Simulation summary

hybrid DFT (HSE06) run on low quartz (silicon dioxide), Cu atom occupying a Si lattice site, charge 0, spin 3/2, about C2 symmetry, nucleus: Si with 4 O at 1.61 to 1.63 Å, 3.11 Å from the atom with the most spin, mean of 2 alike, the higher in isotropic coupling's size of 2 such finished: net spin on the atom (in its Voronoi cell) = 0.004 electrons, net s spin on the atom (in its PAW sphere) = -0.001 electrons, net d spin on the atom (in its PAW sphere) = 0.005 electrons
scalar-relativistic MP2 run on pair of neutral Zr and Cd atoms in vacuum, ΔE = E_pair − ΣE_atom, lowest electronic state identified (remark: not checked against measurements) finished: interaction energy (0.45 Å apart) = 3806.1 eV, interaction energy (0.5 Å apart) = 2786.3 eV, interaction energy (0.6 Å apart) = 1602.0 eV, interaction energy (0.7 Å apart) = 956.5 eV, interaction energy (0.8 Å apart) = 567.9 eV, interaction energy (0.9 Å apart) = 343.3 eV
rev-vdW-DF2 run on SiH3SiH2 adsorbed on Si-terminated TaSi2(10-12) precovered with 9.2 Cl per nm², 1.53 nm² cell (remark: this method missed its lab check on clean surfaces; the surface itself rearranges; the layer rearranges into a higher form than its reference, and a lower one may exist; may include a further rebuilding of the surface; the layer is metastable) finished: formation energy (against SiH4(g) and H2(g)) = 0.61 eV, change in adsorption energy from the clean surface (positive if weaker) = 2.01 eV
transition-state theory on HSE06-D3(BJ)//r2SCAN+rVV10 with a CCSD(T) cluster correction run on β-Si3N4(0001) (NH2: 6.0 nm⁻², NH: 6.0 nm⁻²), etch step (*N)SiF3 + MeOH(g) → *NH + SiF3(OCH3)(g) (MeOH breaking the last Si-N back bond; once the site has reacted with 2 HF; the site also has a dative bond), supercell cross-section 1.50 nm² (remark: r2SCAN+rVV10 missed its lab check on barriers; the reference surface relaxed to a lower form) finished: log10 of the rate of crossing the barrier in s⁻¹ (from the gas at 1 Torr, per free site, 25 °C) = -8.3, log10 of the rate of crossing the barrier in s⁻¹ (from the gas at 1 Torr, per free site, 250 °C) = -4.4, log10 of the rate of crossing the barrier in s⁻¹ (from the gas at 1 Torr, per free site, 600 °C) = -2.2, log10 of the rate constant of crossing the barrier in s⁻¹ (from the adsorbed state, 25 °C) = -6.2, log10 of the rate constant of crossing the barrier in s⁻¹ (from the adsorbed state, 250 °C) = 1.1, log10 of the rate constant of crossing the barrier in s⁻¹ (from the adsorbed state, 600 °C) = 5.0
DFT (r2SCAN) run on InGaZnO4 in P2/m, vacancy of O, with its cations ordered, on the O site with 3 In + 1 Zn neighbours at a mean 2.12 Å, net spin 0 μB at charge +2 and 1 μB at charge +1, in a metastable form at charge +2 (remark: one charge is never the lowest (negative U); such values missed their lab check) finished: relaxation energy (charge +2, from the geometry of charge +1) = 0.92 eV, Huang Rhys factor (charge +2, from the geometry of charge +1) = 48, effective phonon energy (charge +2, along the +2/+1 configuration coordinate) = 15 meV, effective phonon energy (charge +1, along the +2/+1 configuration coordinate) = 13 meV, emission width at 0 K (hole capture at charge +1) = 0.36 eV
PBEsol ΔSCF on r2SCAN+rVV10 geometries run on bare Mo(110) slab, surface Mo atom (bonded to 10 Mo, and to C and Co of the adsorbate; 0.1 Å above the adsorbate-free surface's top heavy atom; one of 2 alike) beside intact adsorbed CoCp(CO)2, 0.89 nm⁻² coverage (remark: its lab check passed, but had no case like this) finished: core-level Mo 3d5/2 binding energy (from the Fermi level, calibrated to one measured line) = 227.85 eV, core-level Mo 3d5/2 binding-energy shift (relative to the substrate's own line) = -0.04 eV
rev-vdW-DF2 run on the reaction SiF3N(CH3)2* → N(CH3)2* + SiF3* on Si-terminated C54-TiSi2(111) (remark: this method missed its lab check; the barrier may be too low, as DFT didn't follow the whole path; DFT didn't follow the whole path) finished: activation barrier from the adsorbed reactant = 0.62 eV, energy of the transition state relative to the gas-phase reactant = 0.10 eV
DFT (r2SCAN) run on amorphous mixed oxide of indium, gallium and zinc in the atomic proportions 4:2:3, In atom (bonded to 5 O; 2.97 Å from the defect) at an O vacancy (charge 0; the missing O was bonded to 1 In, 1 Ga and 1 Zn; nearest metals Ga at 1.6 Å, Zn at 1.7 Å, In at 2.3 Å, In at 3.0 Å and Zn at 3.1 Å) (remark: such values missed their lab check, which had only other elements; a learned potential made the glass; the sign means little, as η is near 1) finished: quadrupole coupling C_Q of ¹¹⁵In = -294 MHz, field-gradient asymmetry η = 0.95
RPBE//PBE0-D3(BJ) run on gas-phase reaction Al(iPr-amd)I2 → Al(CH3)I2 + CH3CH(CH3)NCNCH(CH3)CH3, iPr-amd: N,N'-diisopropylacetamidinate (remark: not checked against measurements) finished: reaction enthalpy at 298 K = 190.8 kJ/mol
rev-vdW-DF2 run on an adlayer of Cp on W(110), 1.14 nm² cell (remark: not checked against measurements) finished: mean formation energy per adsorbate (0.9 per nm², against CH4(g) and H2(g)) = 3.51 eV, mean formation energy per adsorbate (1.8 per nm², against CH4(g) and H2(g)) = 3.55 eV, mean formation energy per adsorbate (3.5 per nm², against CH4(g) and H2(g)) = 3.53 eV
harmonic transition-state theory on RPBE//rev-vdW-DF2 run on the reaction cyclo[CH(SiH)CHCHCHCH]* → cyclo[CH(Si)CHCHCHCH]* + H* on Si-terminated NiSi2(111) finished: log10 of the forward rate constant in s⁻¹ (200 °C) = 6.1, log10 of the forward rate constant in s⁻¹ (300 °C) = 7.4, log10 of the forward rate constant in s⁻¹ (400 °C) = 8.2, log10 of the backward rate constant in s⁻¹ (300 °C, per site at unit coverages) = 8.3
PBE0-D3(BJ) run on gaseous Ga(CH2tBu)Cl2 finished: Ga-C distance (centre to ligand) = 1.945 Å, Ga-Cl distance (centre to ligand) = 2.136 Å, intrinsic atomic orbital charge on the central Ga = 0.82 e, Bader charge on the central Ga = 1.46 e
harmonic transition-state theory on RPBE//rev-vdW-DF2 run on reaction Ru(PhEt)(chd)* → Ru(chd)* + PhEt* on Ru(0001) precovered with 1.3 PhEt per nm², 1.59 nm² cell, PhEt: ethylbenzene, chd: 1,3-cyclohexadiene (remark: any barrier to entering the layer is left out; the saddle is mainly another motion than the bond's breaking; may be too fast, as any rise to the separated fragments isn't counted) finished: log10 of the reaction probability per collision from the gas (300 °C, if the layer doesn't block it) = -27.9
PBE0-D3(BJ) run on gas-phase reaction MoOCl2 → MoCl2 + O (remark: not checked against measurements) finished: reaction enthalpy at 298 K = 626.5 kJ/mol, reaction entropy at 298 K and 1 bar = 138 J/(mol K)
ωB97M-V//ωB97X-D3(BJ) run on gas-phase dissociative ionization e⁻ + ZrMeF2 → ZrF2 + CH3⁺ + 2 e⁻ (remark: not checked against measurements; a ground state's spin is unsure) finished: thermochemical threshold energy at 0 K = 12.99 eV
DFT (r2SCAN) run on substitutional N on the O site in amorphous In-Ga-O (In:Ga = 1:1), charge +1, as N bonded to an O, with O bonded to Ga at 1.96 Å, In at 2.14 Å, and N bonded to In at 2.16 Å, In at 2.19 Å, In at 2.22 Å (remark: a learned potential made the glass) finished: O-N bond length = 1.487 Å, highest harmonic wavenumber of the defect's atoms, with the host held = 826 cm-1, Bader charge of that O = -0.88 e, Bader charge of that N = -0.84 e
DD-r2SCAN run on rock-salt magnesia, O-site vacancy adjacent to a Cl atom occupying an O lattice site, in the lowest-lying minimum on its diffusion path (remark: a rival form or path lies close; not checked against measurements) finished: relaxation volume (charge +1, Fermi level at the valence band top) = 15.1 Å³, relaxation volume (charge +1, Fermi level at the conduction band bottom) = 25.5 Å³
r2SCAN with HSE06 band edges run on 4H-carborundum, Ru atom occupying a Si lattice site, lattice site of multiplicity 2 and Wyckoff letter b, bonded to 4 C, bond lengths averaging 1.89 Å (remark: less sure for a partly filled d or f shell; the host's gap may be too narrow) finished: transition level above valence band (+1/0) = 0.92 eV, transition level below conduction band (+1/0) = 2.22 eV, transition level above valence band (0/-1) = 2.82 eV, transition level below conduction band (0/-1) = 0.31 eV
hybrid DFT (HSE06) run on interstitial Fe inside the layer in free-standing monolayer 2H-MoTe2 (remark: such values missed their lab check) finished: transition level above valence band (+2/+1) = -0.39 eV, transition level below conduction band (+2/+1) = 1.95 eV, transition level relative to the vacuum level (+2/+1) = -5.60 eV, transition level above valence band (+1/0) = 0.50 eV, transition level below conduction band (+1/0) = 1.07 eV, transition level relative to the vacuum level (+1/0) = -4.72 eV
RPBE run on interstitial O segregated to the RuAl(110)/TiN(111) interface with Ti termination of the TiN, one impurity atom per 1.64 nm², near-coincidence match of 13:21 surface cells, in-plane rotation 11.3°, misfit accommodated by straining TiN 1.7% and -1.2% (remark: not checked against measurements; an idealized interface, with no sites tried inside the TiN) finished: segregation energy from an interstitial site in bulk RuAl (negative if bound) (most stable site) = -2.27 eV
rev-vdW-DF2 run on Al(CH3)3* on Al/Ni-terminated NiAl(110) precovered with 7.5 CH3/nm², cell cross-section 0.94 nm^2 finished: longest Al-C bond length within the adsorbate = 1.99 Å
hybrid DFT (HSE06) run on rutile GeO2 in P42/mnm, Mg on Ge's site finished: zero phonon line (electron capture at charge -1) = 3.00 eV, relaxation energy (electron capture at charge -1) = 1.34 eV, mean phonon energy (electron capture at charge -1) = 62 meV, lower bound on the Huang Rhys factor (electron capture at charge -1) = 21.8, classical barrier to nonradiative capture (electron capture at charge -1) = 0.51 eV, emission peak if radiative (electron capture at charge -1) = 1.66 eV
hybrid DFT (HSE06) run on interstitial H in amorphous In-Ga-Zn-O with an In:Ga:Zn atomic ratio of 2:3:1, realization no. 7 of the 174-atom cell, electron chemical potential at the CBM, atomic reference ½H2 (remark: a learned potential made the glass; not checked against measurements) finished: formation energy at the most stable site (charge +1) = -1.09 eV, formation energy at the most stable site (charge -1, counting only the hydride at -1) = 0.48 eV, formation energy at the most stable site (charge -1, as a hydroxyl beside two trapped electrons) = 0.31 eV
r2SCAN+rVV10 run on perovskite BaTiO3 with 1 Ti vacancy and 2 O vacancies in 8 formula units, lowest arrangement found, stress-free, space group Cm, pseudocubic axes a ≤ b ≤ c (remark: not checked against measurements) finished: lattice constant a = 3.985 Å, lattice constant b = 3.985 Å, lattice constant c = 4.061 Å, volume per formula unit = 64.50 Å³, mean bond angle at the anions that join octahedra = 172.0 degrees, largest deviation of a cell angle from 90° = 0.3 degrees
CCSD(T)//ωB97X-D3(BJ) run on gas-phase dissociation pyrrole → C4H4N (SMILES C1=C[N]C=C1) + H (remark: not checked against measurements) finished: bond dissociation energy at 0 K = 4.02 eV
LC-ωPBE-D3(BJ)/SMD//B3LYP-D4 run on attack of HF2⁻, accompanied by NH4⁺, that cleaves the Ge–Si bond of Ge(SiH3)(OH)2-SiH3 (a molecular model of SiGe) in water, associative mechanism, 3 additional explicit waters, preformed etchant complex at 1 mol/L (remark: this method missed its lab check) finished: Gibbs energy of the reactant complex relative to the separated reactants (25 °C) = 18.3 kJ/mol, Gibbs energy of the first transition state relative to the separated reactants (Ge-F forms, 25 °C) = 49.7 kJ/mol, Gibbs energy of the first intermediate relative to the separated reactants (adduct, 25 °C) = 34.5 kJ/mol, Gibbs energy of the second transition state relative to the separated reactants (Ge-Si breaks, 25 °C) = 148.1 kJ/mol, Gibbs energy of the second intermediate relative to the separated reactants (with the bond broken and a new group on the center, 25 °C) = 146.3 kJ/mol, Gibbs energy of the third transition state relative to the separated reactants (H transfer, 25 °C) = 144.3 kJ/mol
LAK ΔSCF on r2SCAN geometries run on amorphous mixed oxide of indium, gallium and zinc in the atomic proportions 1:3:6, Ga atom (neighbours O at 1.75, 1.76 and 1.77 Å; nearest metal Zn at 3.01 Å; 2.41 Å from the defect) at an O vacancy (charge +2; the missing O was bonded to 2 Ga and 2 Zn; nearest metals Zn at 2.4 Å, Ga at 2.4 Å, Zn at 2.5 Å, Ga at 3.0 Å and Zn at 3.1 Å) (remark: not checked against measurements; a learned potential made the glass; without the cell's charged background, about 0.2 eV higher per unit of positive charge) finished: core-level Ga 2p binding-energy shift (relative to its element's mean in the defect-free film) = 0.76 eV
DFT (PBEsol) run on P42/nmc-phase HfO2 with 6.25% Al and 3.12% Si cation substitution, compensated by vacancies on 1.56% of the O sites, stress-free, Hf29Al2SiO63 SQS supercell, one configuration (remark: the same calculation in r2SCAN+rVV10 missed its lab check; the tetragonal cell is distorted, and is tetragonal only on average) finished: mean static permittivity (at fixed strain) = 30.8, lowest principal static permittivity (at fixed strain) = 19.5, middle principal static permittivity (at fixed strain) = 33.2, highest principal static permittivity (at fixed strain) = 39.7
RPBE//rev-vdW-DF2 run on IrAl(110) slab with Al/Ir termination and an OH adsorbate layer, cell cross-section 1.02 nm^2 (remark: not checked against measurements; the surface itself rearranges) finished: mean formation energy per adsorbate (11.7 per nm², against H2O(g) and H2(g)) = -0.19 eV, mean formation energy per adsorbate (13.7 per nm², against H2O(g) and H2(g)) = -0.14 eV, mean formation energy per adsorbate (15.6 per nm², against H2O(g) and H2(g)) = -0.06 eV
vdW-DF2 run on SiMe3(OMe) adsorbed on TiN(111), with a full layer of NH in the places of the next N, coverage 1.08 per nm², intact (remark: not checked against measurements; an idealized termination) finished: adsorption energy (negative if bound) = -0.49 eV
RPBE//r2SCAN+rVV10 run on LaF3(0001), reaction LaH* + F* + SiH4(g) → LaH2* + SiH3F(g) at a top La atom (originally bonded to 9 F), 1.33 nm² cell (remark: not checked against measurements) finished: reaction energy of the ligand's uptake = 1.22 eV
r2SCAN+rVV10 run on Si4O5N2 with an amorphous structure, one CO molecule, at the bottleneck of one cell, ring of 7 Si, 1 N and 6 O atoms, centered 2 Å from the nearest atom of the unperturbed glass, shortest contact C–N 2.20 Å (remark: a learned potential made the glass; for the intact gas, which may also react with the glass) finished: length of the hop over the barrier = 3.2 Å, largest net move of an atom of the glass in the hop over the barrier = 0.3 Å, barrier of that single hop from its shallower side (at coarser settings) = 0.01 eV, barrier of that single hop from its deeper side (at coarser settings) = 1.96 eV